DFT results

With SCAN, we obtain for SnTiMoS5Se in Cm (remark: doubtful: it includes the strain energy of another functional's geometry) a formation enthalpy of -0.78 eV atom⁻¹.

With LDA, we obtain for Al₂B₆N₅P₃ in P3m1, #156 (remark: doubtful: it includes the strain energy of another functional's geometry) a formation enthalpy of -0.71 eV atom⁻¹.

With PET-MAD-S 1.6 (machine-learned potential), we obtain for SrGeF₆ (strontium hexafluorogermanate) in Fm3̄m, #225 a formation enthalpy of -3.32 eV atom⁻¹.

With GGA-PBEsol, we obtain for Au₂CuPSe₄ in I4̄, #82 a formation enthalpy of 0.02 eV atom⁻¹.

With HSE, we obtain for LuNbS₄ in C2/c, #15 a formation enthalpy of -1.41 eV atom⁻¹.

With optB86b-vdW, we obtain for MgIn2ZnF6 in Fm-3m (remark: doubtful: it includes the strain energy of another functional's geometry) a formation enthalpy of -2.52 eV atom⁻¹.

With LDA, we obtain for RbCd₄P₂As in R3̄m, #166 a formation enthalpy of -0.19 eV atom⁻¹.

Calculations on TiNi₂Pt₂ in C2/m, #12 with HSE yield a formation enthalpy of -0.51 eV atom⁻¹.

With PBEsol+D3(BJ), we obtain for Ba2Zn3CdO6 in C2 a formation enthalpy of -1.87 eV atom⁻¹.

With vdW-DF2, we obtain for Mg₂HgGe in Fm3̄m, #225 a formation enthalpy of -0.04 eV atom⁻¹.

With GGA-PBEsol, we obtain for Sn₁₃C in I4̄m2, #119 a formation enthalpy of 0.26 eV atom⁻¹.

With LDA, we obtain for SrCuGa₂Sn in Imm2, #44 a formation enthalpy of -0.42 eV atom⁻¹.

With HSE, we obtain for Mn₃Si (trimanganese silicide) in Pm3̄n, #223 (remark: doubtful) a formation enthalpy of 0.07 eV atom⁻¹. In the lab, Mn3Si (Fm-3m) shows a formation enthalpy of -137 kJ/mol (298 K).

Calculations on Ge₉C in R3m, #160 with GGA-PBEsol yield a formation enthalpy of 0.28 eV atom⁻¹.

Calculations on Ba2Cd2Au4ZnAg in C222 with OFR2 yield a formation enthalpy of -0.49 eV atom⁻¹.

With HSE, we obtain for Ge₂AlTaO₆ in Pmm2, #25 (remark: doubtful: it includes the strain energy of another functional's geometry) a formation enthalpy of -2.10 eV atom⁻¹.

Calculations on AgPbSeF in P4/nmm with r²SCAN yield a formation enthalpy of -1.18 eV atom⁻¹.

With r²SCAN+D3(BJ)-ATM, we obtain for CaAl2Se4 in I422 a formation enthalpy of -1.38 eV atom⁻¹.

Calculations on FeIr₃ in P2/m, #10 with SevenNet-l3i5 (machine-learned potential) yield a formation enthalpy of 0.00 eV atom⁻¹.

Calculations on CuScO₂ (copper scandium oxide) in Pna2₁, #33 with optB88-vdW (remark: doubtful: it includes the strain energy of another functional's geometry) yield a formation enthalpy of -2.44 eV atom⁻¹.

Calculations on SnSi₄ in C2/m, #12 with GGA-PBEsol yield a formation enthalpy of 0.08 eV atom⁻¹.

With vdW-DF3-opt1, we obtain for AgHg₂GaSe₄ in I4̄2m, #121 a formation enthalpy of -0.27 eV atom⁻¹.

Calculations on BaZn₃In in I4mm, #107 with optB88-vdW yield a formation enthalpy of -0.27 eV atom⁻¹.

Calculations on SrHg₂Si₂ in I4/mmm, #139 with RPA@r²SCAN yield a formation enthalpy of 0.01 eV atom⁻¹.